1. Ba2Au3Zn in P6/mmm: DFT-r2SCAN γ (most stable face and termination) 0.49 J/m2